DFT results

Task: estimate the r2SCAN meta-GGA result for Ho5Th3Os2Al2 [F-43m].
Answer: incompressibility 75 GPa

Q: What does r2SCAN meta-GGA give for Ni2Ir [Immm]?
A: The E_f is 0.02 eV atom⁻¹.

Task: estimate the r2SCAN meta-GGA result for LiSc2Ti2N5 [P41].
Answer: average volume per atom 10.3 Å^3/atom

Q: What does HSE06+D3 give for BaIn2SiSeS5 [P31]?
A: The calculated band gap Eg is 3.11 eV.